Computed values

When the point defect Na_{Si} in Zr2Si [I4/mcm, no. 140] (1 out of 8) is calculated with r2SCAN+SOC, the electronic density of states near the Fermi level (within about 0.4 eV) is 0.590 states/eV per atom.

When the point defect Mo_{W} (next to 6 Si, 2 Ti and 4 W) in W2Ti3V3Si8 [Pmm2, no. 25] (1 out of 4) is calculated with r2SCAN meta-GGA, the electronic density of states near the Fermi level (within about 0.4 eV) is 0.539 states/eV per atom.

When rock-salt TaC is calculated with DFT (PBEsol), the electronic density of states near the Fermi level (within about 0.4 eV) is 0.309 states/eV per atom.

We ran vdW-DF-cx on Sc6Zn5Si [Cmmm, no. 65] and found that its electronic density of states near the Fermi level (within about 0.4 eV) is 0.730 states/eV per atom.

When NbW2C3 [P-6m2] is calculated with r2SCAN meta-GGA, the electronic density of states near the Fermi level (within about 0.4 eV) is 0.366 states/eV per atom.

When the point defect Sn_{Nb} (site 2 of 2) in NbSe2 [P63/mmc, no. 194] (1 out of 12) is calculated with rev-vdW-DF2, the electronic density of states near the Fermi level (within about 0.4 eV) is 0.597 states/eV per atom.

When the point defect C_{N} in cubic antiperovskite PdCu3N (1 out of 8) is calculated with r2SCAN meta-GGA, the electronic density of states near the Fermi level (within about 0.4 eV) is 0.132 states/eV per atom.

We ran DFT-LDA on the point defect I_{Te} in V2Te [P4/nmm, no. 129] (1 out of 8) and found that its electronic density of states near the Fermi level (within about 0.4 eV) is 0.867 states/eV per atom.

We ran DFT (PBEsol) on the neutral point defect Pd_{Pt} (site 2 of 5) in MnPt14Pd [P4/mmm, no. 123] (32-atom supercell) and found that its electronic density of states near the Fermi level (within about 0.4 eV) is 1.321 states/eV per atom, its degree of spin polarisation around EF is 9.08 %, its total spin moment ms of the cell is 9.411 μB and its maximum local spin moment is 3.760 μB.

When a neutral Sr vacancy in SrPdP [P-6m2] (24-atom cell) is calculated with SCAN+rVV10, the electronic density of states near the Fermi level (within about 0.4 eV) is 0.540 states/eV per atom.

We ran rev-vdW-DF2 on Ta substituting for Sn in HfSnPt2Se8 [P-1] (1 in 4) and found that its electronic density of states near the Fermi level (within about 0.4 eV) is 0.209 states/eV per atom.

When In3AsSb2 [Cmc21, no. 36] is calculated with OFR2, the electronic density of states near the Fermi level (within about 0.4 eV) is 0.352 states/eV per atom.

We ran r2SCAN meta-GGA on Sc3GeTe2 [C2/c] and found that its electronic density of states near the Fermi level (within about 0.4 eV) is 0.402 states/eV per atom.

When a neutral O vacancy in RhPdO2 [R-3m] (28-atom cell) is calculated with HSE12s, the electronic density of states near the Fermi level (within about 0.4 eV) is 0.104 states/eV per atom.

When V3Pd2 [I4/mmm, no. 139] is calculated with OFR2, the electronic density of states near the Fermi level (within about 0.4 eV) is 0.901 states/eV per atom.

When ScAgGe [P-62m, no. 189] is calculated with r2SCAN+SOC, the electronic density of states near the Fermi level (within about 0.4 eV) is 0.205 states/eV per atom.

When Ti3Ta2NbRu6 [I4/mmm, no. 139] is calculated with HSE06 hybrid DFT, the electronic density of states near the Fermi level (within about 0.4 eV) is 0.708 states/eV per atom.

When CrPt9Cu2 [P4/mmm, no. 123] is calculated with DFT (PBEsol), the electronic density of states near the Fermi level (within about 0.4 eV) is 1.018 states/eV per atom, the degree of spin polarisation around EF is 16.10 % and the maximum local spin moment is 2.377 μB.

We ran DFT (PBEsol) on Ti2TaMoAl8 [Pm, no. 6] and found that its electronic density of states near the Fermi level (within about 0.4 eV) is 0.552 states/eV per atom.

We ran HSE06 hybrid DFT on the point defect Ge_{Al} in BaMgPdAl [R3m, no. 160] (1 out of 8) and found that its electronic density of states near the Fermi level (within about 0.4 eV) is 0.562 states/eV per atom.

When IrNi3B2 [C2/m, no. 12] is calculated with DFT (PBEsol), the electronic density of states near the Fermi level (within about 0.4 eV) is 0.586 states/eV per atom, the arithmetic mean of the Voigt and Reuss shear moduli is 52.52 GPa, the Hill-averaged Young's modulus is 147.7 GPa, the VRH Poisson's ratio is 0.406, the longitudinal sound speed in the polycrystalline material is 5.577 km/s and the transverse sound velocity vt of the polycrystalline aggregate is 2.213 km/s.

When Ti2AgAl3 [R-3m, no. 166] is calculated with MS-PBEl, the electronic density of states near the Fermi level (within about 0.4 eV) is 0.586 states/eV per atom and the degree of spin polarisation around EF is -29.92 %.

When LaPtSn [P31m] is calculated with optB88-vdW, the electronic density of states near the Fermi level (within about 0.4 eV) is 0.405 states/eV per atom.

When Mo substituting for V in V2PtSi2 [P4/mbm] (1 in 12) is calculated with HSEsol, the electronic density of states near the Fermi level (within about 0.4 eV) is 0.472 states/eV per atom.